Simulation summary

compound; case; theory; remark; shortest bond length Rh-Rh [Å]; longest bond length Rh-Rh [Å]; bond length Rh-C (to the adsorbate) [Å]; bond length Rh-Ga (to the adsorbate) [Å]
Rh(111) (clean surface); "surface Rh atom (bonded to 9 Rh, and to C and Ga of the adsorbate; 0.2 Å above the adsorbate-free surface's top heavy atom) beside reacted GaEt3 (split into C2H5Ga (on Rh) and 2 × C2H5 (on Rh)), θ = 1.01 nm⁻²"; r2SCAN+rVV10; other products may be lower; 2.63; 2.83; 2.11; 2.60